Computed values

ErPtSi (210) (space group Pnma)
functional: r2SCAN
workfunction: 3.91 eV

SmPt2Si2 (space group P4/nmm), (103) surface
functional: r2SCAN
workfunction: 4.17 eV

orthorhombic PtSi (011) (space group Pnma)
functional: r2SCAN
workfunction: 4.97 eV
measured: PtSi (Pnma): work function 5.4 eV (approximate mid-value of reported values)

NbRuSb (space group F-43m), (110) surface
functional: r2SCAN+rVV10
workfunction: 4.25 eV

Pt5InSi (space group P4/mmm), (113) surface
functional: r2SCAN
workfunction: 5.02 eV

LuPt$_2$Si (101) (space group Pnma)
functional: r2SCAN
workfunction: 3.36 eV